Computed values

With r2SCAN+rVV10, we obtain for a shorted capacitor of wurtzite Al0.67Sc0.33N (0001) between Ti-ended TiN(111) electrodes (8 cation planes thick, ordered alloy with zigzag chains of the rarer cation, rock-salt TiN strained to fit the film, abrupt single-domain model, polarized from bottom to top, with one added N atom in the layer of cation plane 3 from the bottom, one per 55 Å², neutral cell, planes counted from the interface that the polarization points away from) (remark: not checked against measurements; the electrode is strained by up to 5.6%) an out-of-plane polar off-centering of cations relative to anions in cation plane 1 of 0.70 Å, an out-of-plane polar off-centering of cations relative to anions in cation plane 2 of 0.61 Å, an out-of-plane polar off-centering of cations relative to anions in cation plane 3 of 0.54 Å, an out-of-plane polar off-centering of cations relative to anions in cation plane 4 of 0.50 Å, an out-of-plane polar off-centering of cations relative to anions in cation plane 5 of 0.51 Å and an out-of-plane polar off-centering of cations relative to anions in cation plane 6 of 0.52 Å.

Calculations on a shorted MIM structure with ruthenium-terminated RuAl(001) plates and a (001)-oriented P4mm KNbO3 insulator (16 cation planes thick, ending in NbO2 below and KO above, CsCl-type RuAl strained to fit the film, abrupt single-domain model, polarized away from the top interface, planes counted from the interface that the polarization points away from) with r2SCAN+rVV10 (remark: not checked against measurements; the electrode is strained by up to 5.8%) yield an out-of-plane polar off-centering of cations relative to anions in cation plane 1 of 0.35 Å, an out-of-plane polar off-centering of cations relative to anions in cation plane 2 of 0.10 Å, an out-of-plane polar off-centering of cations relative to anions in cation plane 3 of 0.11 Å, an out-of-plane polar off-centering of cations relative to anions in cation plane 4 of 0.13 Å, an out-of-plane polar off-centering of cations relative to anions in cation plane 5 of 0.08 Å and an out-of-plane polar off-centering of cations relative to anions in cation plane 6 of 0.13 Å.

Calculations on a shorted capacitor of tetragonal (P4mm) PbTiO3 (001) between Rh(001) electrodes (16 cation planes thick, ending in TiO2 below and PbO above, fcc Rh strained to fit the film, abrupt single-domain model, polarized away from the top interface, planes counted from the interface that the polarization points away from) with r2SCAN+rVV10 (remark: not checked against measurements) yield an out-of-plane polar off-centering of cations relative to anions in cation plane 1 of 0.38 Å, an out-of-plane polar off-centering of cations relative to anions in cation plane 2 of 0.20 Å, an out-of-plane polar off-centering of cations relative to anions in cation plane 3 of 0.31 Å, an out-of-plane polar off-centering of cations relative to anions in cation plane 4 of 0.23 Å, an out-of-plane polar off-centering of cations relative to anions in cation plane 5 of 0.30 Å and an out-of-plane polar off-centering of cations relative to anions in cation plane 6 of 0.24 Å.

With r2SCAN+rVV10, we obtain for a shorted capacitor of wurtzite Al0.67Sc0.33N (0001) between Pd(110) electrodes (8 cation planes thick, ordered alloy with zigzag chains of the rarer cation, fcc Pd strained to fit the film, abrupt single-domain model, planes counted from the interface that the polarization points away from) (remark: not checked against measurements; the electrode is strained by up to 5.6%; an electrode reconstructed) an out-of-plane polar off-centering of cations relative to anions in cation plane 1 of 0.39 Å, an out-of-plane polar off-centering of cations relative to anions in cation plane 2 of 0.47 Å, an out-of-plane polar off-centering of cations relative to anions in cation plane 3 of 0.47 Å, an out-of-plane polar off-centering of cations relative to anions in cation plane 4 of 0.47 Å, an out-of-plane polar off-centering of cations relative to anions in cation plane 5 of 0.47 Å and an out-of-plane polar off-centering of cations relative to anions in cation plane 6 of 0.47 Å.

With r2SCAN+rVV10, we obtain for a zero-bias junction of w-Zn0.67Mg0.33O(0001) with Al-terminated NiAl(001) on both sides (8 cation planes thick, ordered alloy with zigzag chains of the rarer cation, CsCl-type NiAl strained to fit the film, single domain, planes counted from the interface that the polarization points away from) (remark: not checked against measurements; an interface reacted) an out-of-plane polar off-centering of cations relative to anions in cation plane 1 of 0.62 Å, an out-of-plane polar off-centering of cations relative to anions in cation plane 2 of 0.64 Å, an out-of-plane polar off-centering of cations relative to anions in cation plane 3 of 0.63 Å, an out-of-plane polar off-centering of cations relative to anions in cation plane 4 of 0.62 Å, an out-of-plane polar off-centering of cations relative to anions in cation plane 5 of 0.61 Å and an out-of-plane polar off-centering of cations relative to anions in cation plane 6 of 0.61 Å.

With r2SCAN+rVV10, we obtain for a zero-bias junction of w-Ga0.67Sc0.33N(0001) with Zr-terminated ZrN(111) on both sides (8 cation planes, ordered alloy, rarer cation in zigzag chains, ZrN (rock salt) strained to fit, one domain, plane index increasing along P from the interface it points away from) (remark: not checked against measurements; an interface reacted) an out-of-plane polar off-centering of cations relative to anions in cation plane 1 of 0.77 Å, an out-of-plane polar off-centering of cations relative to anions in cation plane 2 of 0.63 Å, an out-of-plane polar off-centering of cations relative to anions in cation plane 3 of 0.61 Å, an out-of-plane polar off-centering of cations relative to anions in cation plane 4 of 0.61 Å, an out-of-plane polar off-centering of cations relative to anions in cation plane 5 of 0.63 Å and an out-of-plane polar off-centering of cations relative to anions in cation plane 6 of 0.64 Å.